Calculated properties

amorphous In-Ga-Zn-O (In:Ga:Zn = 4:2:3), Ga atom (bonded to 5 O; 3.21 Å from the defect) at an O vacancy holding one H (charge -1; as H on metal; the missing O was bonded to 2 In and 1 Ga; nearest metals Ga at 1.7 Å, In at 2.1 Å, Zn at 2.7 Å, In at 3.4 Å and Zn at 3.5 Å); HSE06 on r2SCAN geometries (remark: such values missed their lab check; a learned potential made the glass; it may ionize in a larger cell; metals trap two of the electrons, and in HSE06 such forms are almost never as stable as charge +1; includes a lasting rearrangement of the glass); ⁷¹Ga NMR quadrupolar coupling parameter C_Q 8.3 MHz
gaseous Zn(OCH2CF3), name: (2,2,2-trifluoroethoxo)zinc; ωB97M-V//ωB97X-D3(BJ) (remark: not checked against measurements); AEA 2.10 eV
amorphous In-Ga-Zn-O (In:Ga:Zn = 1:1:2), Zn atom (bonded to 4 O; to 5 O without the defect; 2.04 Å from the defect) at an O vacancy (charge +2; the missing O was bonded to 1 In and 3 Zn; nearest metals Zn at 2.0 Å, Zn at 2.0 Å, Zn at 2.3 Å, In at 2.4 Å and In at 3.3 Å); r²SCAN (remark: not checked against measurements; a learned potential made the glass; includes a lasting rearrangement of the glass; without the cell's charged background, about 0.2 eV higher per unit of positive charge; with the core hole its sign may differ); initial-state Zn 1s core-level binding energy shift relative to the Zn average in the defect-free film 0.27 eV; initial-state contribution to the Zn 1s binding energy shift, referenced to the same atom with no defect present 0.55 eV
single Ru adatom at an A step (with a square microfacet), with Sb in every third site of its edge, of Ru(0001); transition-state theory on PBEsol (remark: the same calculation in r2SCAN+rVV10 missed its lab check on barriers; the adatom is metastable, as it's lower once it enters or rearranges the surface; functionals disagree on its spin; the added element's arrangement is assumed); hopping rate per path along the step edge, at its foot, at 25 °C 5.3e-16 s⁻¹; hopping rate per path along the step edge, at its foot, at 100 °C 2.4e-10 s⁻¹; hopping rate per path along the step edge, at its foot, at 250 °C 0.00065 s⁻¹; hopping rate per path along the step edge, at its foot, at 400 °C 2.4 s⁻¹
gas-phase reaction CoHI → Co + HI; ωB97M-V (remark: spin-orbit coupling is treated only roughly); magnitude of the imaginary frequency at the transition state 765 cm⁻¹; Co···H separation in the TS structure for the bond undergoing scission 2.061 angstrom; Co···I separation in the TS structure for the bond undergoing scission 3.122 angstrom; interatomic distance between iodine and hydrogen in the transition state, for the bond that forms 1.655 angstrom
hydrogen interstitial (H_i) in amorphous In-Ga oxide with In:Ga = 1:5, 180-atom supercell, sample 5; r²SCAN (remark: a learned potential made the glass; not checked against measurements); all-O-site mean energy relative to the global minimum found, q = +1 0.84 eV; standard deviation of the energy over all O sites, charge +1 0.32 eV
the gas-phase reaction Ir(thd)(CO)2 → Ir(CO)2 + thd, thd: 2,2,6,6-tetramethyl-3,5-heptanedionato; PBE0-D3(BJ); interatomic distance from iridium to the oxygen atom of the leaving ligand in the reactant 2.017 angstrom; sum of Wiberg-Mayer bond orders to the leaving ligand 0.68; q_Bader(LG), reactant (LG = leaving group) -0.58 e; De (frozen fragment geometries) 596 kJ/mol
ScBe5 [P6/mmm], r2SCAN structure; LAK; G/A (ballistic) across (0001) 0.581 ×10¹⁵ S/m²; G/A (ballistic) across (10-10) 0.595 ×10¹⁵ S/m²; G/A (ballistic) across (11-20) 0.618 ×10¹⁵ S/m²; G/A (ballistic) across (10-11) 0.652 ×10¹⁵ S/m²
thermal ALD of NiSi2 on Si-terminated NiSi2(111) from Ni(CH2CHCH2)Cp, then SiH4, doses: 10 Pa for 2 s then 100 Pa for 10 s, with 5 s purges; a mean-field microkinetic model on r2SCAN+rVV10//rev-vdW-DF2 (worse than guessing on published processes) (remark: this model missed its lab check; growth from the precursor alone may be false; the model has no sink for the precursor's carbon, so any that stays limits growth; self-limited growth, off the film's composition; the amount may depend on the film's assumed reach); net Ni loading per cycle at T = 300 °C 5.4 atoms/nm²; net Si loading per cycle at T = 300 °C 4.0 atoms/nm²
AlMe3 adsorbed on bare α-Al2O3(1-102), coverage 0.82 per nm², intact; ωB97M-V//r2SCAN+rVV10 (remark: not checked against measurements); Ead with ½ E(Al2Me6) as the gas-phase reference -2.16 eV
an isolated pair of neutral Ru and Ir atoms, lowest electronic state found, head-on collision, by centre-of-mass energy; scalar-relativistic CCSD(T) (remark: not checked against measurements; lacks spin-orbit coupling, which matters here); turning-point distance for a collision energy of 1 eV 1.755 angstrom; turning-point distance for a collision energy of 3 eV 1.689 angstrom; turning-point distance for a collision energy of 10 eV 1.558 angstrom; turning-point distance for a collision energy of 30 eV 1.391 angstrom; turning-point distance for a collision energy of 100 eV 1.172 angstrom
a single Ir adatom at a close-packed step of W(110); transition-state theory on r2SCAN+rVV10 (remark: this method missed its lab check on barriers; the slab's magnetism may be an artefact); terrace site-to-site jump frequency per path at 25 °C 9.9e-06 s⁻¹; terrace site-to-site jump frequency per path at 100 °C 0.026 s⁻¹; terrace site-to-site jump frequency per path at 250 °C 200 s⁻¹; terrace site-to-site jump frequency per path at 400 °C 28000 s⁻¹
LiAg2Ge [Fm-3m, No. 225], structure optimized with r2SCAN; LAK; G/A (ballistic) across (001) 0.652 ×10¹⁵ S/m²; G/A (ballistic) across (110) 0.642 ×10¹⁵ S/m²; G/A (ballistic) across (111) 0.650 ×10¹⁵ S/m²
Rh [Fm-3m, No. 225], Ag on Rh's site at the 1/2⟨110⟩ edge dislocation, b = 1/2⟨110⟩, line direction ⟨112⟩, slip plane (111), defect spacing of 9.3 Å along the line; PBEsol; dNN(Ag) in the bulk 2.71 angstrom; net charge on the silver atom from Löwdin population analysis, in the bulk 0.50 e
Ce(Hf) substitutional point defect at the 180° domain wall with (100) wall plane in FE orthorhombic Pca2_1 HfO2, DW type: tetragonal pattern conserved with no polar-layer offset, charge: 0, defect position in nonpolar parent cell: (0, 0, 0), DW area per defect: 51 Å²; PBEsol on r2SCAN+rVV10 geometries (remark: not checked against measurements; the fixed cell favours places midway through a step); defect–wall interaction energy, with attraction counted as positive 0.097 eV
a 5-atom Mo cluster on Pt(111), lowest form found, unreacted with the surface; r2SCAN+rVV10 (remark: this method missed its lab check; rests on an intact structure that is metastable against reacting with the surface; the program warned about an electronic state); binding energy per atom relative to isolated adatoms (positive = bound) 0.47 eV; E_detach (one atom to an isolated adatom) 0.35 eV; E_f/atom, referenced to the bulk metal 1.02 eV; average binding energy per atom of the supported cluster, free-atom reference (positive = bound) 4.97 eV; energy required to break up into separate 3- and 2-atom clusters on the surface 0.71 eV
GaN in the P63mc structure containing 6.1×10²⁰ tin impurities per cubic centimeter on 1.39% of the gallium lattice positions, neutral dopants in a periodic supercell, undoped r2SCAN lattice parameters, without SOC; LAK on r2SCAN geometries (remark: not checked against measurements); free-electron density normalized to the dopant density (n/N_dop) 1
SiGe [F-43m, No. 216], recoiling Ge atom, primary knock-on atom with 4 bonds to Si, directed along [1 0.08 0.09], 55° from head-on with a bonded neighbor, aimed 1.4 Å wide of the Si atom 4.4 Å ahead, 144-atom system at 0 K; r2SCAN molecular dynamics; peak kinetic energy of the most energetic secondary recoil for a primary recoil of 6.91 eV 0.8 eV; peak kinetic energy of the most energetic secondary recoil for a primary recoil of 8.29 eV 0.9 eV; peak kinetic energy of the most energetic secondary recoil for a primary recoil of 9.95 eV 0.6 eV; peak kinetic energy of the most energetic secondary recoil for a primary recoil of 11.9 eV 1.1 eV; peak kinetic energy of the most energetic secondary recoil for a primary recoil of 14.3 eV 1.5 eV; peak kinetic energy of the most energetic secondary recoil for a primary recoil of 17.2 eV 2.5 eV
second transition state in the aqueous cleavage of the Si-O bond of SiH3-OSiH3 (a cluster model of hydrogen silsesquioxane) by HF, 3 further explicit waters, etchant at 1 mol/L, associative path; at this point: 2 H transfers; ωB97M-V/SMD//B3LYP-D4; Si(central)–O(leaving) Wiberg index 0.46; q_IAO(central Si) 1.03 e; charge of the departing O atom in the intrinsic atomic orbital basis -1.01 e
reaction Ti(N(CH3)2)2(Cp)* → Ti(N(CH3)2)(Cp)* + N(CH3)2* on Al-terminated Al3Ti(110); harmonic transition-state theory on r2SCAN+rVV10//rev-vdW-DF2 (remark: the same calculation in rev-vdW-DF2 missed its lab check on barriers); log₁₀(k_−1/s⁻¹), reverse step, per site with θ = 1 for each reacting adsorbate, T = 300 °C 4.2
Σ39 (752)[-111] symmetric tilt grain boundary in bcc Nb; r²SCAN (remark: not checked against measurements); W_sep 3.72 J/m2
gas-phase dissociative ionization e⁻ + MoCl(NCMe) → MoCl + MeCN⁺ + 2 e⁻, NCMe: acetonitrile; CCSD(T)//ωB97X-D3(BJ) (remark: not checked against measurements; a ground state's spin is unsure); reaction threshold energy from thermochemistry at 0 K 13.56 eV
aqueous cleavage of the Ge-Ge bond of GeH2(GeH3)-GeH3 (a cluster model of germanium) by HF with H3O⁺, reactants plus 3 explicit H2O, preformed etchant complex conc. 1 M, direct non-adduct route; r2SCAN-D4/SMD//B3LYP-D4 (remark: this method missed its lab check); G(reactant complex) − G(separated reactants) at 25 °C 28.7 kJ/mol; ΔG(separated reactants → TS, 25 °C) for concerted Ge–F formation, Ge–Ge cleavage and 3 H transfers 173.5 kJ/mol; ΔG of the product complex vs. separated reactants (25 °C) 30.4 kJ/mol
Au [Fm-3m, No. 225], V on Au's site at the coherent twin boundary on (111); RPBE on r2SCAN geometries (remark: not checked against measurements); ΔE_seg (site adjacent to the fault plane, nearest position, negative = segregation favored) 0.043 eV; E_seg at the most stable site near the fault, negative for binding 0.018 eV
C54 TiSi2 [Fddd, No. 70], diffusion of Si-site P via Si vacancies, path: the lowest for long-range travel along one line; PBEsol (remark: not checked against measurements); migration barrier 0.88 eV
wurtzite ZnO [P63mc], N on O's site next to N on O's site, charge +1, spin 1/2, about C1 symmetry, nucleus: Zn with 3 O at 1.91 to 1.93 Å and 1 N at 2.10 Å, 2.1 Å from the atom with the most spin; r2SCAN on HSE06 geometries (remark: this charge is never the stable one); zinc-67 nuclear quadrupole coupling constant (NQCC) 39.9 MHz; local spin population from Voronoi analysis 0.024 electrons
two-atom system of uncharged Be and Ir in free space, lowest-lying state found, classical elastic scattering, repulsive part of the interaction, vs. relative kinetic energy; scalar-relativistic ωB97M-V (remark: not checked against measurements); MTCS at 100 eV 2.35 Å²; MTCS at 300 eV 1.34 Å²; MTCS at 1000 eV 0.636 Å²; MTCS at 3000 eV 0.282 Å²
gaseous WCl5(SMe), name: pentachloro(methanethiolato)tungsten; ωB97X-D3(BJ); vibrational zero-point energy 1.275 eV
gas-phase reaction InEtCl2 → InCl2 + Et; a collision-limit estimate on ωB97M-V//PBE0-D3(BJ) (remark: not checked against measurements); log10 of an upper bound on the high-pressure rate constant in s⁻¹ at 200 °C -7.8; log10 of an upper bound on the high-pressure rate constant in s⁻¹ at 300 °C -3.1; log10 of an upper bound on the high-pressure rate constant in s⁻¹ at 400 °C 0.3
gaseous BH2(NH2), name: aminoborane; ωB97M-V//ωB97X-D3(BJ); VIE 11.37 eV
YAG (Y3Al5O12), Cl in an interstitial position; r2SCAN with HSE06 band edges + a polaron self-interaction correction (remark: a lower state may be missing; a charge may not be stable; the guest may have taken a host atom's site; such peaks were too low in GaN); peak emission energy Eem for electron capture at charge 0 (if radiative) 1.38 eV
TiCl4 on the fluorinated (111) surface of bixbyite In2O3 carrying 10.1 F atoms per nm², not dissociated, surface concentration 0.56E14 cm-2; RPBE-D3//r2SCAN+rVV10 (remark: not checked against measurements; distant slab atoms move, so it may depend on the cell's size; one of several forms of this termination; at best metastable, as a reacted form is lower in r2SCAN+rVV10; a bond of the surface opens); ΔE_ads (negative means binding) -1.12 eV